| formula | case | method | remark | result |
|---|---|---|---|---|
| α-cristobalite SiO<sub>2</sub>(101) surface with a single-silanol density of 4.9 nm⁻² | reaction O-AlMe2* + H → O-AlMe* + CH4 (ligand's removal by a hydrogen atom; following O-H* + AlMe3 → O-AlMe2* + CH4; the grafted Al is bonded to one O and one OH of the surface), 1.63 nm² slab cell | transition-state theory on rev-vdW-DF2//r2SCAN+rVV10 | not checked against measurements | lg(r/s⁻¹) per free surface site, gas → TS, 1 Torr, 100 °C -2.4; lg(r/s⁻¹) per free surface site, gas → TS, 1 Torr, 200 °C -1.0; lg(r/s⁻¹) per free surface site, gas → TS, 1 Torr, 300 °C 0.0; lg(r/s⁻¹) per free surface site, gas → TS, 1 Torr, 400 °C 0.6 |
| clean Si(111)-2×2 with adatoms | reaction H2O(g) → OH* + H* (dissociative adsorption; OH goes to the Si adatom and H to the Si rest atom) at an adatom and the nearest rest atom (bare Si and bare Si), 1.54 nm² cell | transition-state theory on r2SCAN+rVV10 | this method missed its lab check on barriers | log_10 r for barrier crossing from the gas phase (r in s⁻¹ per unoccupied site, p = 1 Torr, T = 400 °C) 3.9; log_10 r for barrier crossing from the gas phase (r in s⁻¹ per unoccupied site, p = 1 Torr, T = 600 °C) 3.5; log_10 r for barrier crossing from the gas phase (r in s⁻¹ per unoccupied site, p = 1 Torr, T = 800 °C) 3.4; log_10 r for barrier crossing from the gas phase (r in s⁻¹ per unoccupied site, p = 1 Torr, T = 1000 °C) 3.3; log10 of the rate constant (s⁻¹) for reaction from the adsorbed state at 400 °C 11.0; log10 of the rate constant (s⁻¹) for reaction from the adsorbed state at 600 °C 11.1 |